DFT results

r2SCAN+rVV10 gives monoclinic (P21/c) ZrO2 with Ca on 3.12% of the cation sites and compensating vacancies on 1.56% of the O sites (clamped to the polar phase's (001) plane at +2% biaxial strain, in its own lowest orientation, one quasi-random Zr31CaO63 cell) an average Bader charge per Ca atom of 1.57 e, an average Bader charge per Zr atom of 2.68 e and an average Bader charge per O atom of -1.34 e.